{"compound": "SrZnPF", "space_group": "P4/nmm, tetragonal", "method": "HSE06", "computed bandgap [eV]": 1.72}